Computed values

Crystal & Symmetry & System & Method & Remark & Result \\
\hline
ordered Rb₀.₅Li₀.₅Cl (100) & Cmcm, orthorhombic & d_slab = 10.2 Å & HLE16 & - & valence band maximum below the vacuum level 7.6 eV \\
As2 Fe4 Y1 & P4₂/mnm, tetragonal & germanium at the arsenic position, 1-in-8 replacement & GGA-PBEsol & doubtful & total spin moment ms of the cell 10.85 μ_B \\
ordered Sn₀.₁Ge₀.₂Si₀.₇ & Imm2, orthorhombic & neutral antisite silicon on the tin sublattice, 50-atom cell, μi = μi(pure element) & HSE & doubtful: it includes the strain energy of another functional's geometry & E_form -0.4 eV \\
andalusite (Al₂SiO₅) & - & hydrogen at the oxygen position (site 4 of 4), 1-in-20 replacement & PBEsol+D3(BJ) & doubtful: it includes the strain energy of another functional's geometry & ΔE_sub 7.3 eV \\
Ba2LaRhO6 & Fm-3m & (110) surface, 6.0 Å film & GGA-PBEsol & - & magnetization M 0.2 μB/atom \\
Cd1 S3 Zn2 (11-20) & R3m, rhombohedral & d_slab = 7.8 Å & HISS & doubtful: it includes the strain energy of another functional's geometry & surface energy 0.4 J/m² \\
Sr3Li2AuSn3 & R32 & - & HSEsol+SOC & - & average DOS within approximately ±0.4 eV of the Fermi level 0.238 states/eV per atom \\
Fe3PdNi6 & P21/m & (100) surface, 12.6 Å film & r²SCAN & - & electron work function 4.3 eV \\
Au3Ag3Ga & P63/m & Pb substituting for Ga, 1 in 4 & r²SCAN & - & unit cell dimension a 7.699 angstrom; lattice constant c 4.801 angstrom; mean dopant-site bond length (CN = 12) 2.980 angstrom; relative change in mean atomic volume 2.523 % \\
Mg3Y2Co2 & P2/m & - & HSEsol+SOC & - & average DOS within approximately ±0.4 eV of the Fermi level 0.415 states/eV per atom \\
La1 Mg2 Pt1 & Cmcm, orthorhombic & - & LDA & doubtful: it includes the strain energy of another functional's geometry & E_f -0.7 eV atom⁻¹ \\
MgRh2In & Fm-3m & (110) surface, 4.4 Å film & vdW-DF3-opt1 & doubtful: it includes the strain energy of another functional's geometry & surface energy 1.7 J/m² \\
Al1 As5 B1 Ga3 (010) & Cm, monoclinic & d_slab = 5.8 Å & HSE & - & mean nearest-neighbour (NN) spacing 2.290 angstrom; film thickness (nucleus to nucleus) 4.504 angstrom; shortest interatomic distance 2.036 angstrom \\
Ni6 Sn1 Sr2 & C2/m, monoclinic & - & r²SCAN & - & theoretical density 7.107 g/cc; mean nearest-neighbour (NN) spacing 2.521 angstrom; unit cell dimension a 9.560 angstrom; cell parameter along the b axis 5.561 angstrom; lattice constant c 5.873 angstrom; lattice angle β of the conventional cell 104.7 degrees \\
Cd1 K4 Mg1 Sn2 & P-6m2, hexagonal & barium at the potassium position (next to 4 K, 3 Mg and 4 Sn), 1-in-16 replacement & MS1 & - & calculated highest occupied to lowest unoccupied eigenvalue gap 0.000 eV \\
S1 Sb4 Sc5 (100) & I4/mmm, tetragonal & d_slab = 6.0 Å & HSE & - & electron work function 3.9 eV \\